| Crystal | Symmetry | Method | Result |
|---|---|---|---|
| Mn | Im-3m | r²SCAN | plasma frequency 5.90 eV; rms Fermi velocity 5.30 ×10⁵ m/s; resistivity times mean free path 7.70 ×10⁻¹⁶ Ω m² |
| orthorhombic Sr3Pd2Ag2Ge4 | No. 71 | r²SCAN | plasma frequency 3.81 eV; rms Fermi velocity 5.09 ×10⁵ m/s; resistivity times mean free path 18.4 ×10⁻¹⁶ Ω m²; lowest plasma frequency 2.03 eV; highest plasma frequency 4.47 eV; resistivity times mean free path along best axis 13.6 ×10⁻¹⁶ Ω m² |
| Ni3Cu | Cmmm | r²SCAN | plasma frequency 6.86 eV; rms Fermi velocity 4.49 ×10⁵ m/s; resistivity times mean free path 5.74 ×10⁻¹⁶ Ω m²; lowest plasma frequency 6.16 eV; highest plasma frequency 7.35 eV; resistivity times mean free path along best axis 4.61 ×10⁻¹⁶ Ω m² |
| tetragonal YCu8Ga4 | No. 139 | r²SCAN | plasma frequency 4.88 eV; rms Fermi velocity 6.51 ×10⁵ m/s; resistivity times mean free path 14.2 ×10⁻¹⁶ Ω m²; lowest plasma frequency 4.65 eV; highest plasma frequency 5.31 eV; resistivity times mean free path along best axis 12.3 ×10⁻¹⁶ Ω m² |